First-principles data

gaseous NbF5(py), name: pentafluoro(pyridine)niobium by binary-encounter-Bethe (BEB) theory on G0W0 levels//ωB97X-D3(BJ) (remark: not checked against measurements) → total electron ionization cross section at 100 eV 21.9 Å², total electron ionization cross section at 200 eV 19.0 Å², total electron ionization cross section at 500 eV 12.0 Å², total electron ionization cross section at 1000 eV 7.49 Å²
gaseous CHClBr2, name: dibromochloromethane by binary-encounter-Bethe (BEB) theory on G0W0 levels//ωB97X-D3(BJ) (remark: not checked against measurements) → total electron ionization cross section at 100 eV 13.2 Å², total electron ionization cross section at 200 eV 10.0 Å², total electron ionization cross section at 500 eV 5.66 Å², total electron ionization cross section at 1000 eV 3.37 Å²
gaseous AlBr3(CO), name: tribromo(carbonyl)aluminium by binary-encounter-Bethe (BEB) theory on G0W0 levels//ωB97X-D3(BJ) (remark: not checked against measurements) → total electron ionization cross section at 100 eV 16.9 Å², total electron ionization cross section at 200 eV 12.8 Å², total electron ionization cross section at 500 eV 7.23 Å², total electron ionization cross section at 1000 eV 4.32 Å²
gaseous WH2Cl4, name: tetrachlorodihydridotungsten by binary-encounter-Bethe (BEB) theory on G0W0 levels//ωB97X-D3(BJ) (remark: not checked against measurements) → total electron ionization cross section at 100 eV 18.6 Å², total electron ionization cross section at 200 eV 14.4 Å², total electron ionization cross section at 500 eV 8.24 Å², total electron ionization cross section at 1000 eV 4.95 Å²
gaseous InBr3(OMe2), name: tribromo(dimethyl ether)indium by binary-encounter-Bethe (BEB) theory on G0W0 levels//ωB97X-D3(BJ) (remark: not checked against measurements) → total electron ionization cross section at 100 eV 23.2 Å², total electron ionization cross section at 200 eV 18.2 Å², total electron ionization cross section at 500 eV 10.6 Å², total electron ionization cross section at 1000 eV 6.46 Å²
gaseous FeO2, name: iron dioxide by binary-encounter-Bethe (BEB) theory on G0W0 levels//ωB97X-D3(BJ) (remark: not checked against measurements; a ground state's spin is unsure) → total electron ionization cross section at 100 eV 6.83 Å², total electron ionization cross section at 200 eV 6.15 Å², total electron ionization cross section at 500 eV 4.07 Å², total electron ionization cross section at 1000 eV 2.60 Å²
gaseous BMe2(OEt), name: ethoxydimethylborane by binary-encounter-Bethe (BEB) theory on G0W0 levels//ωB97X-D3(BJ) (remark: not checked against measurements) → total electron ionization cross section at 100 eV 15.4 Å², total electron ionization cross section at 200 eV 12.3 Å², total electron ionization cross section at 500 eV 7.23 Å², total electron ionization cross section at 1000 eV 4.39 Å²
gaseous AlMe2(CF3), name: dimethyl(trifluoromethyl)aluminium by binary-encounter-Bethe (BEB) theory on G0W0 levels//ωB97X-D3(BJ) (remark: not checked against measurements) → total electron ionization cross section at 100 eV 13.9 Å², total electron ionization cross section at 200 eV 11.6 Å², total electron ionization cross section at 500 eV 7.17 Å², total electron ionization cross section at 1000 eV 4.44 Å²
gaseous PH2Cl, name: chlorophosphine by binary-encounter-Bethe (BEB) theory on G0W0 levels//ωB97X-D3(BJ) (remark: not checked against measurements) → total electron ionization cross section at 100 eV 7.46 Å², total electron ionization cross section at 200 eV 5.60 Å², total electron ionization cross section at 500 eV 3.14 Å², total electron ionization cross section at 1000 eV 1.86 Å²
gaseous YCl3(NMe3), name: trichloro(trimethylamine)yttrium by binary-encounter-Bethe (BEB) theory on G0W0 levels//ωB97X-D3(BJ) (remark: not checked against measurements) → total electron ionization cross section at 100 eV 24.6 Å², total electron ionization cross section at 200 eV 19.2 Å², total electron ionization cross section at 500 eV 11.1 Å², total electron ionization cross section at 1000 eV 6.69 Å²
gaseous Hf(CF3)(OMe)3, name: trimethoxo(trifluoromethyl)hafnium by binary-encounter-Bethe (BEB) theory on G0W0 levels//ωB97X-D3(BJ) (remark: not checked against measurements) → total electron ionization cross section at 100 eV 23.6 Å², total electron ionization cross section at 200 eV 20.0 Å², total electron ionization cross section at 500 eV 12.5 Å², total electron ionization cross section at 1000 eV 7.73 Å²
gaseous GaOBr, name: bromooxogallium by binary-encounter-Bethe (BEB) theory on G0W0 levels//ωB97X-D3(BJ) (remark: not checked against measurements) → total electron ionization cross section at 100 eV 8.40 Å², total electron ionization cross section at 200 eV 6.90 Å², total electron ionization cross section at 500 eV 4.31 Å², total electron ionization cross section at 1000 eV 2.72 Å²
gaseous SiF4(NMe3), name: tetrafluoro(trimethylamine)silicon by binary-encounter-Bethe (BEB) theory on G0W0 levels//ωB97X-D3(BJ) (remark: not checked against measurements) → total electron ionization cross section at 100 eV 17.1 Å², total electron ionization cross section at 200 eV 14.8 Å², total electron ionization cross section at 500 eV 9.29 Å², total electron ionization cross section at 1000 eV 5.79 Å²
gaseous HfF4(NMe3), name: tetrafluoro(trimethylamine)hafnium by binary-encounter-Bethe (BEB) theory on G0W0 levels//ωB97X-D3(BJ) (remark: not checked against measurements) → total electron ionization cross section at 100 eV 18.7 Å², total electron ionization cross section at 200 eV 16.2 Å², total electron ionization cross section at 500 eV 10.2 Å², total electron ionization cross section at 1000 eV 6.34 Å²
gaseous CFCl3, name: trichlorofluoromethane by binary-encounter-Bethe (BEB) theory on G0W0 levels//ωB97X-D3(BJ) (remark: not checked against measurements) → total electron ionization cross section at 100 eV 12.0 Å², total electron ionization cross section at 200 eV 9.70 Å², total electron ionization cross section at 500 eV 5.75 Å², total electron ionization cross section at 1000 eV 3.50 Å²
gaseous BH2(OtBu), name: (tert-butoxy)borane by binary-encounter-Bethe (BEB) theory on G0W0 levels//ωB97X-D3(BJ) (remark: not checked against measurements) → total electron ionization cross section at 100 eV 15.1 Å², total electron ionization cross section at 200 eV 12.1 Å², total electron ionization cross section at 500 eV 7.12 Å², total electron ionization cross section at 1000 eV 4.32 Å²
gaseous InCl2(OSiH3), name: dichloro(siloxo)indium by binary-encounter-Bethe (BEB) theory on G0W0 levels//ωB97X-D3(BJ) (remark: not checked against measurements) → total electron ionization cross section at 100 eV 15.6 Å², total electron ionization cross section at 200 eV 12.5 Å², total electron ionization cross section at 500 eV 7.49 Å², total electron ionization cross section at 1000 eV 4.58 Å²
gaseous LiF, name: lithium fluoride by binary-encounter-Bethe (BEB) theory on G0W0 levels//ωB97X-D3(BJ) (remark: not checked against measurements) → total electron ionization cross section at 100 eV 3.27 Å², total electron ionization cross section at 200 eV 2.82 Å², total electron ionization cross section at 500 eV 1.79 Å², total electron ionization cross section at 1000 eV 1.12 Å²
gaseous CH2(SiCl3)2, name: bis(trichlorosilyl)methane by binary-encounter-Bethe (BEB) theory on G0W0 levels//ωB97X-D3(BJ) (remark: not checked against measurements) → total electron ionization cross section at 100 eV 26.5 Å², total electron ionization cross section at 200 eV 20.3 Å², total electron ionization cross section at 500 eV 11.6 Å², total electron ionization cross section at 1000 eV 6.93 Å²
gaseous LaCl3(NMe3), name: trichloro(trimethylamine)lanthanum by binary-encounter-Bethe (BEB) theory on G0W0 levels//ωB97X-D3(BJ) (remark: not checked against measurements) → total electron ionization cross section at 100 eV 25.9 Å², total electron ionization cross section at 200 eV 20.1 Å², total electron ionization cross section at 500 eV 11.6 Å², total electron ionization cross section at 1000 eV 6.94 Å²
gaseous TiCl3(dmae), name: trichloro(2-dimethylaminoethoxo)titanium by binary-encounter-Bethe (BEB) theory on G0W0 levels//ωB97X-D3(BJ) (remark: not checked against measurements) → total electron ionization cross section at 100 eV 28.2 Å², total electron ionization cross section at 200 eV 22.4 Å², total electron ionization cross section at 500 eV 13.2 Å², total electron ionization cross section at 1000 eV 7.97 Å²
gaseous AlCl3(py), name: trichloro(pyridine)aluminium by binary-encounter-Bethe (BEB) theory on G0W0 levels//ωB97X-D3(BJ) (remark: not checked against measurements) → total electron ionization cross section at 100 eV 24.5 Å², total electron ionization cross section at 200 eV 19.1 Å², total electron ionization cross section at 500 eV 11.0 Å², total electron ionization cross section at 1000 eV 6.63 Å²